Simulation summary

Calculations on aqueous [ReO2Cl2(OH)(H2O)] (distorted octahedral, singlet) with ωB97M-V/SMD//B3LYP-D4 with no outer waters yield an IAO charge on Re of 2.04 e, an average IAO charge per Cl ligand of -0.48 e, an IAO atomic charge averaged over the oxo O atoms of -0.47 e, an intrinsic atomic orbital (IAO) charge of the hydroxo ligand of -0.29 e, a net IAO charge on the coordinated water molecule of 0.14 e and an intrinsic atomic orbital (IAO) charge of the most positive hydrogen of 0.443 e.
Calculations on [ReO2F2(OH)(H2O)](aq) (distorted octahedral, singlet) with ωB97M-V/SMD//B3LYP-D4 with no outer waters yield an IAO charge on Re of 2.34 e, an average IAO charge per F ligand of -0.57 e, an IAO atomic charge averaged over the oxo O atoms of -0.52 e, an intrinsic atomic orbital (IAO) charge of the hydroxo ligand of -0.31 e, a net IAO charge on the coordinated water molecule of 0.15 e and an intrinsic atomic orbital (IAO) charge of the most positive hydrogen of 0.443 e.